First-principles data

r²SCAN-D4/SMD//B3LYP-D4 predicts that the reaction producing GaF2(OOH)(H2O) plus Ga(OH)3(H2O) from Ga(OH)2(OGaF2(H2O))(H2O) and H2O2 in aqueous medium (1 M undissociated species in pure water, implicit solvent only) (remark: checked against only a few measurements) has a ΔG_rxn at 25 °C of 54.4 kJ/mol.
DLPNO-CCSD(T)/CBS//B3LYP-D4 plus ωB97M-V/SMD solvation gives the formation of SiF3(NH2) and SiH3(NHSiH3) from HF and SiF2(NH2)(N(SiH3)2) in an aqueous medium (1 M undissociated species in pure water, implicit solvent only) (remark: checked against only a few measurements; the continuum hydrates HF too weakly) a ΔG_rxn at 25 °C of -68.0 kJ/mol.
LC-ωPBE-D3(BJ)/SMD//B3LYP-D4 predicts that the aqueous reaction HBr + Al(OH)2(SbH2)(H2O) → AlBr(OH)2(H2O) + SbH3 (undissociated molecules at 1 mol/L in pure water, no explicit solvent) (remark: checked against only a few measurements) has a ΔG_rxn at 25 °C of -117.5 kJ/mol.
ωB97M-V/SMD//B3LYP-D4 gives the transformation of Si(OH)2(CH3)(OSiH3) plus H2O2 into Si(OH)2(CH3)(OOH) plus SiH3(OH) under aqueous conditions (1 M undissociated species in pure water, implicit solvent only) (remark: checked against only a few measurements) a ΔG_rxn at 25 °C of 25.6 kJ/mol and an electronic energy of reaction of 29.4 kJ/mol.
r²SCAN-D4/SMD//B3LYP-D4 gives the transformation of CH3C(O)OOH plus Si(GeH3)2(OSiH3)2 into CH3COOH plus Si(GeH3)(OGeH3)(OSiH3)2 under aqueous conditions (1 M undissociated species in pure water, implicit solvent only) (remark: checked against only a few measurements) a ΔG_rxn at 25 °C of -457.3 kJ/mol.
LC-ωPBE-D3(BJ)/SMD//B3LYP-D4 predicts that the reaction of Si(CH3)3(OSi(OH)3) with HF in water to form SiF(CH3)3 and Si(OH)4 (1 M undissociated species in pure water, implicit solvent only) (remark: checked against only a few measurements; the continuum hydrates HF too weakly) has a ΔG_rxn at 25 °C of -35.2 kJ/mol.
PBE0-D3(BJ)/SMD//B3LYP-D4 gives the transformation of CH3C(O)OOH plus Si(OH)2(SiH3)2 into CH3COOH plus Si(OH)2(SiH3)(OSiH3) under aqueous conditions (1 M undissociated species in pure water, implicit solvent only) (remark: checked against only a few measurements) a ΔG_rxn at 25 °C of -520.1 kJ/mol.
PBE0-D3(BJ)/SMD//B3LYP-D4 predicts that the transformation of Si(OH)3(CH3) plus H2O into CH4 plus Si(OH)4 under aqueous conditions (1 M undissociated species in pure water, implicit solvent only) (remark: checked against only a few measurements) has a ΔG_rxn at 25 °C of -93.7 kJ/mol.
PBE0-D3(BJ)/SMD//B3LYP-D4 gives the transformation of H2O2 plus SiH(GeH3)(SiH3)2 into H2O plus SiH(SiH3)2(OGeH3) under aqueous conditions (1 M undissociated species in pure water, implicit solvent only) (remark: checked against only a few measurements) a ΔG_rxn at 25 °C of -382.7 kJ/mol.
PBE0-D3(BJ)/SMD//B3LYP-D4 predicts that the aqueous reaction H2O + GeHF(GeH3)2 → GeH4 + GeHF(OH)(GeH3) (undissociated molecules at 1 mol/L in pure water, no explicit solvent) (remark: checked against only a few measurements) has a ΔG_rxn at 25 °C of -5.2 kJ/mol.
r²SCAN-D4/SMD//B3LYP-D4 predicts that the aqueous reaction SiF2(GeH3)2 + H2O → SiF2(OH)(GeH3) + GeH4 (undissociated molecules at 1 mol/L in pure water, no explicit solvent) (remark: checked against only a few measurements) has a ΔG_rxn at 25 °C of -110.2 kJ/mol.
LC-ωPBE-D3(BJ)/SMD//B3LYP-D4 predicts that the aqueous reaction HF + H16Si10 (SMILES [SiH2]1[SiH]2[SiH2][SiH]3[SiH2][SiH]1[SiH2][SiH]([SiH2]2)[SiH2]3) → H17FSi10 (SMILES F[SiH2][SiH]1[SiH2][SiH]2[SiH2][SiH2][SiH2][SiH]([SiH2]1)[SiH2]2) (1 M undissociated species in pure water, implicit solvent only) (remark: checked against only a few measurements; the continuum hydrates HF too weakly) has a ΔG_rxn at 25 °C of -45.7 kJ/mol.
LC-ωPBE-D3(BJ)/SMD//B3LYP-D4 gives the transformation of Si(CH3)3(OSiF3) plus H3PO4 into Si(OH)(CH3)3 plus SiF3(OP(O)(OH)2) under aqueous conditions (1 M undissociated species in pure water, implicit solvent only) (remark: checked against only a few measurements) a ΔG_rxn at 25 °C of 38.2 kJ/mol.
r²SCAN-D4/SMD//B3LYP-D4 predicts that the aqueous reaction B(NH2)2(NHB(OH)2) + H3PO4 → B(NH2)3 + P(O)(OH)2(OB(OH)2) (1 M undissociated species in pure water, implicit solvent only) (remark: checked against only a few measurements) has a ΔG_rxn at 25 °C of -19.2 kJ/mol.
LC-ωPBE-D3(BJ)/SMD//B3LYP-D4 gives the transformation of Si(OH)3(CH3) plus NH2OH into CH4 plus Si(OH)3(ONH2) under aqueous conditions (1 M undissociated species in pure water, implicit solvent only) (remark: checked against only a few measurements) a ΔG_rxn at 25 °C of -78.8 kJ/mol.
DLPNO-CCSD(T)/CBS//B3LYP-D4 plus ωB97M-V/SMD solvation gives the aqueous reaction Si(NH2)3(NHCH3) + HF → CH3(NH2) + SiF(NH2)3 (undissociated molecules at 1 mol/L in pure water, no explicit solvent) (remark: checked against only a few measurements; the continuum hydrates HF too weakly) a ΔG_rxn at 25 °C of -100.8 kJ/mol.